First-principles data

When Sb3Ga3N5As (P3m1, trigonal) is calculated with HSE06+D3(BJ), the density of states within about 0.4 eV of the Fermi level is 0.159 states/eV per atom.
When ordered In0.5Ga0.25Al0.25As (I-42m, tetragonal) is calculated with LDA (remark: doubtful: the gap is so narrow that the bands may be crossed or inverted), the computed band gap is 0.09 eV.